Calculated properties

With ωB97M-V//ωB97X-D3(BJ), we obtain for the gas-phase dissociation Mo(NtBu)2(OH)2⁻ → Mo(NtBu)(OH)2 + NtBu⁻ (remark: not checked against measurements; far from the other functionals; a ground state's spin is unsure) a ΔE of dissociation at 0 K of 4.95 eV.
Calculations on the gas-phase dissociation ZnMe2(NHMe2)⁺ → ZnMe(NHMe2) + CH3⁺ with ωB97M-V//ωB97X-D3(BJ) (remark: not checked against measurements) yield a ΔE of dissociation at 0 K of 5.35 eV.
Calculations on the dissociation of BF2Cl⁻ into BFCl and F⁻ in the gas phase with ωB97M-V//ωB97X-D3(BJ) (remark: not checked against measurements; the ion is at best metastable) yield a ΔE of dissociation at 0 K of 3.70 eV.
With ωB97M-V//ωB97X-D3(BJ), we obtain for the Mn + S⁻ dissociation channel of gas-phase MnS⁻ (remark: not checked against measurements; a ground state's spin is unsure) a ΔE of dissociation at 0 K of 2.42 eV.
Calculations on the dissociation of SiCl3(NSi2H6)⁺ into SiCl3⁺ and NSi2H6 in the gas phase with ωB97M-V//ωB97X-D3(BJ) (remark: not checked against measurements) yield a ΔE of dissociation at 0 K of 3.21 eV.
With ωB97M-V//ωB97X-D3(BJ), we obtain for SiH(NCO)⁺ → H⁺ + Si(NCO) in the gas phase (remark: not checked against measurements) a ΔE of dissociation at 0 K of 7.79 eV.
With ωB97M-V//ωB97X-D3(BJ), we obtain for the gas-phase dissociation TeMe(SH)⁻ → TeMe⁻ + SH (remark: not checked against measurements) a ΔE of dissociation at 0 K of 1.37 eV.
Calculations on NiO(OH)⁻(g) → NiO⁻(g) + OH(g) with ωB97M-V//ωB97X-D3(BJ) (remark: not checked against measurements; a ground state's spin is unsure) yield a ΔE of dissociation at 0 K of 4.90 eV.
Calculations on the gas-phase dissociation CuH(dmap)⁻ → Cu(dmap) + H⁻ (dmap: 1-dimethylamino-2-propoxo) with ωB97M-V//ωB97X-D3(BJ) (remark: not checked against measurements) yield a ΔE of dissociation at 0 K of 3.28 eV.
Calculations on the gas-phase dissociation Se(tBu)Cl⁻ → Se(tBu)⁻ + Cl with ωB97M-V//ωB97X-D3(BJ) (remark: not checked against measurements) yield a ΔE of dissociation at 0 K of 2.34 eV.
With ωB97M-V//ωB97X-D3(BJ), we obtain for the gas-phase dissociation Ru(acac)2(CO)2⁻ → Ru(acac)(CO)2 + acac⁻ (acac: acetylacetonato) (remark: not checked against measurements) a ΔE of dissociation at 0 K of 1.23 eV.
Calculations on the gas-phase dissociation FeCpEt(CO)⁺ → FeCpEt + CO⁺ with ωB97M-V//ωB97X-D3(BJ) (remark: not checked against measurements) yield a ΔE of dissociation at 0 K of 8.18 eV.
With ωB97M-V//ωB97X-D3(BJ), we obtain for the fragmentation of gaseous VH⁺ to V⁺ and neutral H (remark: not checked against measurements) a ΔE of dissociation at 0 K of 2.18 eV.
With ωB97M-V//ωB97X-D3(BJ), we obtain for the gas-phase dissociation TiCpH3⁻ → TiH3⁻ + Cp (remark: not checked against measurements; unsure, as CCSD(T) disagrees) a ΔE of dissociation at 0 K of 3.85 eV.
With ωB97M-V//ωB97X-D3(BJ), we obtain for the gas-phase dissociation NiMe⁻ → Ni + CH3⁻ (remark: not checked against measurements; the double hybrid and the other functionals disagree; a ground state's spin is unsure) a ΔE of dissociation at 0 K of 2.94 eV.
With ωB97M-V//ωB97X-D3(BJ), we obtain for the gas-phase dissociation SiHFClBr⁻ → SiFClBr⁻ + H (remark: not checked against measurements) a ΔE of dissociation at 0 K of 1.43 eV.
Calculations on the reaction SnHF2⁺(g) → SnF2⁺(g) + H(g) with ωB97M-V//ωB97X-D3(BJ) (remark: not checked against measurements) yield a ΔE of dissociation at 0 K of 2.94 eV.
With ωB97M-V//ωB97X-D3(BJ), we obtain for the gas-phase dissociation Hhfac⁺ → CF3CCHC(O)CF3⁺ (rearranged) + OH (parent molecule: hexafluoroacetylacetone (enol)) (remark: not checked against measurements) a ΔE of dissociation at 0 K of 3.40 eV.
With ωB97M-V//ωB97X-D3(BJ), we obtain for the gas-phase dissociation SiI(NMe2)2⁻ → SiI(NMe2) + NMe2⁻ (remark: not checked against measurements) a ΔE of dissociation at 0 K of 3.56 eV.
Calculations on the gas-phase dissociation LaMeCl2⁻ → LaCl2⁻ + CH3 with ωB97M-V//ωB97X-D3(BJ) (remark: not checked against measurements) yield a ΔE of dissociation at 0 K of 2.66 eV.
Calculations on the gas-phase dissociation Ti(MeCp)F3⁻ → Ti(MeCp)F2⁻ + F with ωB97M-V//ωB97X-D3(BJ) (remark: not checked against measurements; a ground state's spin is unsure) yield a ΔE of dissociation at 0 K of 5.95 eV.
With ωB97M-V//ωB97X-D3(BJ), we obtain for the gas-phase dissociation AlH(tBu)⁺ → Al(tBu)⁺ + H (remark: not checked against measurements) a ΔE of dissociation at 0 K of 2.52 eV.
With ωB97M-V//ωB97X-D3(BJ), we obtain for the reaction HfCl3(O2CH)⁺(g) → HfCl2(O2CH)⁺(g) + Cl(g) (remark: not checked against measurements) a ΔE of dissociation at 0 K of 1.24 eV.
Calculations on the gas-phase dissociation GeMe2(OMe)⁺ → GeMe2 + OCH3⁺ (rearranged) with ωB97M-V//ωB97X-D3(BJ) (remark: not checked against measurements; a structure keeps a stray imaginary mode) yield a ΔE of dissociation at 0 K of 3.44 eV.
With ωB97M-V//ωB97X-D3(BJ), we obtain for the gas-phase dissociation Ru(allyl)(CO)3⁺ → Ru(CO)3⁺ + allyl (remark: not checked against measurements) a ΔE of dissociation at 0 K of 3.21 eV.
Calculations on the gas-phase dissociation YBr2(NH2)⁺ → YBr(NH2) + Br⁺ with ωB97M-V//ωB97X-D3(BJ) (remark: not checked against measurements) yield a ΔE of dissociation at 0 K of 7.36 eV.
With ωB97M-V//ωB97X-D3(BJ), we obtain for Ge(O)H⁺(g) dissociating from its rearranged geometry to GeO(g) and H⁺(g) (remark: not checked against measurements) a ΔE of dissociation at 0 K of 8.65 eV.
Calculations on the gas-phase dissociation RuCpMe(CO)⁺ → RuCp(CO) + CH3⁺ with ωB97M-V//ωB97X-D3(BJ) (remark: not checked against measurements) yield a ΔE of dissociation at 0 K of 5.04 eV.
With ωB97M-V//ωB97X-D3(BJ), we obtain for the gas-phase dissociation (CH2SiH2)3⁺ → C3H11Si3⁺ (SMILES [CH]1[SiH2]C[SiH2]C[SiH2]1) (rearranged) + H (parent molecule: 1,3,5-trisilacyclohexane) (remark: not checked against measurements) a ΔE of dissociation at 0 K of 0.61 eV.
With ωB97M-V//ωB97X-D3(BJ), we obtain for the gas-phase dissociation Ti(MeCp)F3⁺ → Ti(MeCp)F2⁺ + F (remark: not checked against measurements) a ΔE of dissociation at 0 K of 3.86 eV.
With ωB97M-V//ωB97X-D3(BJ), we obtain for the gas-phase dissociation Rh(NMe2)2⁻ → Rh(NMe2) + NMe2⁻ (remark: not checked against measurements; a ground state's spin is unsure; spin-contaminated) a ΔE of dissociation at 0 K of 3.09 eV.
With ωB97M-V//ωB97X-D3(BJ), we obtain for the gas-phase dissociation Ni(CO)2(NMe3)⁻ → Ni(CO)2⁻ + NMe3 (remark: not checked against measurements; the double hybrid and the other functionals disagree; more diffuse functions might bind the anion more; the ion is at best metastable; a dipole-bound anion wouldn't show in this basis) a ΔE of dissociation at 0 K of 0.34 eV.